Computed values

ordered Ca2Sn0.5Ge0.5P2 (space group Cm, #8) / PBEsol+SOC (remark: doubtful: it includes the strain energy of another functional's geometry) / energy of mixing from Ca2GeP2 and Ca2SnP2 in the Cmc21 structure: 5.752 meV/atom